β-Si3N4 in P63/m, B on Si's site next to a vacancy of N, charge +2, on the N site with 3 Si at 1.73 Å, atom: N with 1 B at 1.47 Å and 2 Si at 1.76 Å, 1.5 Å from the defect; r2SCAN; ground-state Bader charge of N -2.27 e; shift in the QTAIM atomic charge of N from its value in the defect-free crystal 0.04 e
the gas-phase dissociative ionization e⁻ + ZnCl(acac) → ZnCl⁺ + acac + 2 e⁻, acac: acetylacetonato; ωB97M-V//ωB97X-D3(BJ) (remark: not checked against measurements); thermochemical threshold Eth(0 K) 13.01 eV
silicon (100) surface, initially bare with p(2×2) buckled dimers, with 6.8 × 10¹⁴ F atoms/cm² adsorbed, removal of one surface atom as SiF2(g), 1.18 nm² supercell; r2SCAN+rVV10 (remark: not checked against measurements; an upper bound); E_removal (easiest site found, any ligands from the surface) 4.92 eV
TiN(111), with a full layer of NH in the places of the next N, reaction N-H* + HfCl4 → N-HfCl3* + HCl (first ligand exchange), 0.93 nm² supercell; rev-vdW-DF2//r2SCAN+rVV10 (remark: r2SCAN+rVV10 missed its lab check on barriers); Ea from the adsorbed state 0.37 eV; transition state energy with respect to the isolated reactants -0.95 eV; reverse barrier height with respect to the products in their adsorbed state 0.50 eV; Ea,overall incl. desorption (largest energy increase from any state to a later one) 0.40 eV
amorphous-phase Si₄O₅N₂, reaction Si-O + HF → Si-F + H-O of one molecule with one Si-O bond, average of 3 typical bonds; rev-vdW-DF2 on r2SCAN+rVV10 geometries (remark: barely checked against measurements; a learned potential made the glass; probably about 0.2 eV too low, to judge by coupled cluster on molecules; at some sites the attacked bond doesn't fully break; at some sites a higher saddle may lie on the way); energy of the activated complex relative to the free gas and the bare glass 1.03 eV; barrier height from the molecule's lowest-energy configuration adjacent to the bond 1.39 eV
magnesium oxide, P_O defect, 1E20 defects/cc, defect charge -1, free-carrier scattering off; PBEsol (partly with r2SCAN force constants) + T-matrix and Boltzmann transport (remark: the same calculation in r2SCAN missed its lab check on dopants that give free carriers; the defect's scattering is probably a little low); LTC at 300 K with a 20 nm boundary MFP 14.9 W m-1 K-1; LTC at 300 K with a 100 nm boundary MFP 22.5 W m-1 K-1; LTC at 300 K with a 1000 nm boundary MFP 30.2 W m-1 K-1
reaction Ru(Me-amd)2(CO)* → Ru(Me-amd)(CO)* + Me-amd* on Ru(10-11), Me-amd: N,N'-dimethylacetamidinate; harmonic transition-state theory on r2SCAN+rVV10//rev-vdW-DF2 (remark: the same calculation in rev-vdW-DF2 missed its lab check on barriers; close to its periodic image, so may depend on the cell's size); log10 of the reverse reaction rate per site in s⁻¹ at unit coverages and 300 °C 2.5
the gas-phase dissociation TaCl4(NEt2) → TaCl3(NEt2) + Cl; ωB97M-V//ωB97X-D3(BJ) (remark: not checked against measurements); bond dissociation energy D_0 3.71 eV
gaseous Me2S2, name: dimethyl disulfide; B2GP-PLYP-D3(BJ)//ωB97X-D3(BJ); IE_v 8.84 eV; adiabatic ionisation energy 7.92 eV; EA_ad 0.12 eV
dissociation of adsorbed SiHBr into SiH* and Br* on Si-terminated TaSi₂(10-12); RPBE//rev-vdW-DF2 (remark: the surface itself rearranges); Ea from the adsorbed reactant 0.65 eV
one Re atom on free-standing monolayer h-BN with a six-atom hole (one ring), where it lands, in a periodic sheet of 66 atoms; HSE06+rVV10 on r2SCAN+rVV10 geometries; highest occupied level relative to vacuum on the atom side -5.62 eV; lowest unoccupied eigenvalue aligned to the electrostatic vacuum potential on the atom's side -3.23 eV
low-density amorphous structure of InGaZnO₄ at 4.75 grams per cubic centimetre, H atom (of a hydroxyl; nearest O at 0.998 and 1.73 Å; its O has Zn at 2.00 Å (which has 4 O), Zn at 2.01 Å (4 O), Zn at 2.06 Å (4 O)) at interstitial H (charge -1; as a hydroxyl; nearest metals Zn at 2.4 Å, Zn at 2.4 Å, Zn at 2.5 Å, Zn at 2.5 Å and Ga at 2.6 Å); r2SCAN (remark: such values missed their lab check, which had only other elements; a learned potential made the glass; it may ionize in a larger cell; metals trap two of the electrons, and in HSE06 such forms are almost never as stable as charge +1); electric quadrupole coupling constant C_Q of the ²H nucleus 0.196 MHz; EFG asymmetry parameter η 0.04
Ge_Ru substitutional defect in amorphous Ru₅₀Ta₅₀, sample mean, one value per site; PBEsol on r2SCAN geometries (remark: not checked against measurements; a learned potential made the glass; only 2 sites gave a value); E_sub (vs. bulk Ge and bulk Ru) -0.52 eV
gaseous BaBr⁺, singlet, cation of: barium monobromide; ωB97X-D3(BJ); Hirshfeld charge q(Ba) 1.31 e; Hirshfeld charge q(Br) -0.31 e
6-layer MoS₂ slab with the stacking sequence AbA BcB AbA BcB AbA BcB, anion positions in capital letters, lowest atomic plane first; HSE06 on r2SCAN+rVV10 geometries (remark: not checked against measurements); calculated VBM–CBM gap 1.49 eV
a-Al₂O₃ (7.2 OH/nm²), MoO2Cl2 adsorbed on a full inhibitor layer of aniline (bound by aniline + OH* → C6H6N* + H2O; 4.5 per nm²), less one molecule per cell,, surface cell area 1.11 nm²; rev-vdW-DF2//r2SCAN+rVV10 (remark: not checked against measurements; one patch of a glass that a learned potential made; the slab has a lower form); adsorption energy for molecular (undissociated) adsorption, negative if favorable -0.40 eV